Q: What does revTPSS give for Ba2AgSbO6 in I4/m (+2.4% uniaxial strain along [001])?
A: The theoretical band gap is 1.13 eV.

Q: What does r²SCAN give for Co1 Mo1 Nb1 in I4mm, No. 107 (remark: without LO-TO splitting)?
A: The highest phonon wavenumber at q = 0 (without LO–TO splitting) is 258 1/cm.

Task: estimate the HSE06+D3(BJ) result for CH4As2Te in P21/c, No. 14.
Answer: ΔE_f 0.58 eV per atom

Task: estimate the r²SCAN result for Br5 Cs2 In1 in P4/mmm, No. 123 (keeping the Cs2InCl5 lattice).
Answer: electron effective mass 0.43 m₀

Task: estimate the PBEsol result for CuSiAsS in R3m.
Answer: lowest optical-branch frequency at the BZ center (negative for an imaginary mode) 71.17 1/cm, absorption edge at α = 10 μm⁻¹ 1.626 eV, optical reflectance for 589 nm light 36.00 %, real part of the complex refractive index at 589 nm 3.878, extinction coefficient at 589 nm 0.667 and real part of the complex refractive index at 193 nm 1.788

Task: estimate the Stillinger-Weber (force field) result for Cd1 Hg2 S5 Zn2 in R3m, No. 160.
Answer: modulus of rigidity (Hill average) 31.40 GPa, Hill-averaged Young's modulus 83.44 GPa, c11 129.6 GPa, c12 58.33 GPa, c13 56.45 GPa and c33 129.8 GPa

Task: estimate the SevenNet-l3i5 (machine-learned potential) result for Ge5 S1 Se3 Te1 in R3m, No. 160 (pressure: 2 GPa).
Answer: average volume per atom 23.0 Å^3/atom

Task: estimate the rVV10 result for C18H12N2S2 in P-1, No. 2 (pressure: 4 GPa).
Answer: average volume per atom 8.9 Å^3/atom

Task: estimate the r²SCAN result for γ-CuTi-type TiAg.
Answer: electronic density of states near the Fermi level (within about 0.2 eV) 0.492 states/eV per atom, modulus of rigidity (Hill average) 46.59 GPa, Hill-averaged Young's modulus 123.1 GPa, c11 215.9 GPa, c12 39.47 GPa and c13 91.07 GPa

Task: estimate the LDA result for Nb1 S2 Se4 W2 in P3m1, No. 156 (remark: doubtful: it includes the strain energy of another functional's geometry).
Answer: ΔE_f -0.80 eV per atom

Task: estimate the SCAN+rVV10 result for ordered SnS0.5Te0.5 in Amm2, No. 38.
Answer: median optical transition energy 1.472 eV

Task: estimate the PET-OMat-S (machine-learned potential) result for Al1 Co4 Ge1 Mn2 in R-3m, No. 166.
Answer: average volume per atom 11.6 Å^3/atom

Task: estimate the PBEsol result for Fe2 Mn2 Pd3 in R3m, No. 160 (remark: not the ground state).
Answer: magnetic moment 1.94 μ_B/atom

Task: estimate the r²SCAN result for Al1 O6 Y3 in R3, No. 146 (pressure: 3 GPa) (remark: doubtful).
Answer: reciprocal of the direction-averaged inverse hole effective mass 2.224 m₀

Q: What does PBEsol give for BaAgCrTe3 in P21/m (spins alternating (010) planes)?
A: The magnetic moment is 0.00 μ_B/atom.

Task: estimate the PBEsol result for Ti4Mn3Fe in P4/mmm.
Answer: average volume per atom 12.6 Å^3/atom